Simulation summary

At the SevenNet-0 (machine-learned potential) level, tetragonal Hf₄CN₃ (P4/mmm) shows a G_H of 108.5 GPa, a VRH-averaged elastic modulus E of 284.3 GPa, a single-crystal elastic constant C11 of 390.3 GPa, a single-crystal elastic constant C12 of 219.1 GPa, a single-crystal elastic constant C13 of 141.4 GPa and a single-crystal elastic constant C33 of 460.0 GPa.
At the HSE06 level, tetragonal KRb₄AuO₂Te (P4/mmm) shows a G_H of 9.94 GPa, a VRH-averaged elastic modulus E of 25.82 GPa, a single-crystal elastic constant C11 of 38.04 GPa, a single-crystal elastic constant C12 of 7.62 GPa, a single-crystal elastic constant C13 of 14.22 GPa and a single-crystal elastic constant C33 of 47.92 GPa.
At the PET-OMAD-S (machine-learned potential) level, orthorhombic BaAg₅Ga₂ intermetallic (Immm) shows a G_H of 20.22 GPa, a VRH-averaged elastic modulus E of 55.07 GPa, a Poisson's ratio from the Hill-averaged bulk and shear moduli of 0.362, a polycrystalline longitudinal elastic wave velocity v_l of 3.359 km/s, a polycrystalline shear wave velocity of 1.564 km/s and a Debye temperature derived from elastic moduli of 191.6 K.
At the rev-vdW-DF2 level, BN (P-6m2) shows a G_H of 96.24 GPa, a VRH-averaged elastic modulus E of 235.0 GPa, a single-crystal elastic constant C11 of 889.1 GPa, a single-crystal elastic constant C12 of 201.7 GPa, a single-crystal elastic constant C13 of -0.59 GPa and a single-crystal elastic constant C33 of 36.71 GPa. As measured, BN (cubic, F-43m) has a shear modulus of 409 GPa. As measured, BN (phase not stated) has a Young's modulus of 33.9 GPa (ceramic, 296 K, hot-pressed, perpendicular orientation).
According to EAM (force field), trigonal CoPt₂Ni₃ intermetallic (P3m1) has a G_H of 59.50 GPa, a VRH-averaged elastic modulus E of 161.5 GPa, a single-crystal elastic constant C11 of 282.3 GPa, a single-crystal elastic constant C12 of 151.4 GPa, a single-crystal elastic constant C13 of 131.9 GPa and a single-crystal elastic constant C33 of 297.1 GPa.
According to MACE-MPA-0 (machine-learned potential), tetragonal ordered Ba₀.₅Ca₀.₅Au (P4/mmm) has a G_H of 17.13 GPa, a VRH-averaged elastic modulus E of 44.15 GPa, a single-crystal elastic constant C11 of 56.56 GPa, a single-crystal elastic constant C12 of 21.99 GPa, a single-crystal elastic constant C13 of 21.83 GPa and a single-crystal elastic constant C33 of 70.54 GPa.
According to PBEsol, trigonal In₄P₂AsSb (P3m1) has a G_H of 24.70 GPa, a VRH-averaged elastic modulus E of 64.56 GPa, a single-crystal elastic constant C11 of 89.77 GPa, a single-crystal elastic constant C12 of 43.00 GPa, a single-crystal elastic constant C13 of 31.57 GPa and a single-crystal elastic constant C33 of 109.4 GPa.
At the PET-OMAD-S+D3(BJ) (machine-learned potential) level, monoclinic Hg₃Te₂S (C2) shows a G_H of 16.29 GPa, a VRH-averaged elastic modulus E of 42.19 GPa, a highest zone-center phonon frequency of the computed cell of 284.2 1/cm, a mixing enthalpy with respect to P3221 HgTe and P3221 HgS of 26.35 meV/atom, a Poisson's ratio from the Hill-averaged bulk and shear moduli of 0.295 and a polycrystalline longitudinal elastic wave velocity v_l of 2.417 km/s.
According to SevenNet-l3i5 (machine-learned potential), tetragonal ordered TiIn₀.₈Al₀.₂ (P4/mmm) has a G_H of 31.87 GPa, a VRH-averaged elastic modulus E of 86.80 GPa, a single-crystal elastic constant C11 of 139.9 GPa, a single-crystal elastic constant C12 of 73.31 GPa, a single-crystal elastic constant C13 of 91.01 GPa and a single-crystal elastic constant C33 of 161.8 GPa.
According to SevenNet-0 (machine-learned potential), Sc4CuAuAg6 (I4mm) has a G_H of 24.25 GPa, a VRH-averaged elastic modulus E of 66.71 GPa, a highest zone-center phonon frequency of the computed cell of 224.2 1/cm, a mixing enthalpy with respect to P4mm Sc₂AuAg₃ and P4mm Sc₂CuAg₃ of 2.823 meV/atom, a Poisson's ratio from the Hill-averaged bulk and shear moduli of 0.375 and a polycrystalline longitudinal elastic wave velocity v_l of 3.878 km/s.
According to PET-OMat-S (machine-learned potential), monoclinic GaAlTe₃ (gallium aluminum telluride) (Cc) has a G_H of 15.66 GPa, a VRH-averaged elastic modulus E of 38.07 GPa, a Poisson's ratio from the Hill-averaged bulk and shear moduli of 0.216, a polycrystalline longitudinal elastic wave velocity v_l of 2.996 km/s, a polycrystalline shear wave velocity of 1.804 km/s and a Debye temperature derived from elastic moduli of 185.0 K.
According to PET-OMAD-S (machine-learned potential), rhombohedral LaPdGaAl intermetallic (R3m) has a G_H of 29.53 GPa, a VRH-averaged elastic modulus E of 79.07 GPa, a single-crystal elastic constant C11 of 145.7 GPa, a single-crystal elastic constant C12 of 75.19 GPa, a single-crystal elastic constant C13 of 51.41 GPa and a single-crystal elastic constant C33 of 105.8 GPa.
At the MACE-MPA-0 (machine-learned potential) level, orthorhombic MnZn₄Ga₈ intermetallic (Immm) shows a G_H of 18.35 GPa, a VRH-averaged elastic modulus E of 49.06 GPa, a highest zone-center phonon frequency of the computed cell of 179.0 1/cm, a Poisson's ratio from the Hill-averaged bulk and shear moduli of 0.337, a polycrystalline longitudinal elastic wave velocity v_l of 3.333 km/s and a polycrystalline shear wave velocity of 1.653 km/s.
At the PET-OMAD-S (machine-learned potential) level, rhombohedral Pd₃AuP₈ (palladium gold phosphide) (R-3) shows a G_H of 70.46 GPa, a VRH-averaged elastic modulus E of 181.7 GPa, a single-crystal elastic constant C11 of 229.2 GPa, a single-crystal elastic constant C12 of 89.70 GPa, a single-crystal elastic constant C13 of 108.4 GPa and a single-crystal elastic constant C33 of 221.4 GPa.
At the PET-OMat-S (machine-learned potential) level, tetragonal Sr₂MgIn₂ intermetallic (P4/mbm) shows a G_H of 10.69 GPa, a VRH-averaged elastic modulus E of 28.23 GPa, a single-crystal elastic constant C11 of 32.47 GPa, a single-crystal elastic constant C12 of 23.16 GPa, a single-crystal elastic constant C13 of 21.00 GPa and a single-crystal elastic constant C33 of 41.15 GPa.
At the r2SCAN level, orthorhombic ZrTi₃W₂Si₄ (zirconium titanium tungsten silicide) (Amm2) (remark: doubtful: the k-mesh, or the interpolation on it, may be too coarse) shows a G_H of 121.9 GPa and a VRH-averaged elastic modulus E of 300.5 GPa.